DFT results

Q: What does r2SCAN meta-GGA give for a complex of a P antisite on the In site and a Cd-for-In substitution (PIn–CdIn) in zinc-blende InP (F4̄3m) (charge -1) (remark: such values missed their lab check, which had only other elements; one k-point can split like atoms by about 0.3 eV)?
A: The initial-state In 3d binding-energy shift from the perfect crystal (one atom 3.6 Å from the defect's centre) is -0.09 eV, the initial-state P 2p binding-energy shift from the perfect crystal (one atom 3.7 Å from the defect's centre) is -0.49 eV, the initial-state In 3d binding-energy shift from the perfect crystal (one atom 4.0 Å from the defect's centre) is -0.54 eV, the initial-state In 3d binding-energy shift from the perfect crystal (one atom 4.1 Å from the defect's centre) is -0.19 eV, the initial-state P 2p binding-energy shift from the perfect crystal (one atom 4.1 Å from the defect's centre, the lower in value of 2 sorts there) is -0.58 eV and the initial-state P 2p binding-energy shift from the perfect crystal (one atom 4.1 Å from the defect's centre, the higher in value of 2 sorts there) is -0.24 eV.

Q: What does r2SCAN on r2SCAN+rVV10 geometries give for an F atom (bonded to 2 Hf of the surface) of reacted MoF6 (split into F5MoO (with O from the slab, on Hf) and F (on Hf)) on surface-hydroxylated m-HfO₂(001) (7.6 OH_br/nm²) (coverage 0.95 per nm²) (remark: other products may be lower)?
A: The Bader charge of F (ground state) is -0.74 e, the Bader charge of F (with the core hole, counting its charge) is -0.01 e and the adsorbate's gain of Bader electrons with the core hole (which overstates the charge transfer) is 0.34.